According to DFT-r2SCAN, MgNiPCl [I-4m2] (remark: doubtful: it includes the strain energy of another functional's geometry) has a formation enthalpy of -0.55 eV per atom.

At the DFT-PBE level, Hf2N2O [No. 139] (remark: doubtful: it includes the strain energy of another functional's geometry) shows a formation enthalpy of -2.37 eV per atom.

At the LAK level, MnNi3Al2 [No. 139] (I4/mmm chemical order, 56% hetero-pairs) (remark: doubtful: it includes the strain energy of another functional's geometry) shows a formation enthalpy of -0.48 eV per atom.

At the DFT-r2SCAN level, NbNiAl2 [No. 119] shows a formation enthalpy of -0.28 eV per atom.

At the SCAN level, PbSi3C3Sn [No. 156] (remark: doubtful: it includes the strain energy of another functional's geometry) shows a formation enthalpy of -0.04 eV per atom.

According to DFT-PBE, Mg2Cd3Hg3Te8 [No. 16] has a formation enthalpy of -0.44 eV per atom.

According to r²SCAN+rVV10, SnMoS2Se2 [No. 156] (remark: doubtful: it includes the strain energy of another functional's geometry) has a formation enthalpy of -0.44 eV per atom.

At the DFT-PBE level, GeZn3O4 [No. 123] (remark: doubtful: it includes the strain energy of another functional's geometry) shows a formation enthalpy of -1.04 eV per atom.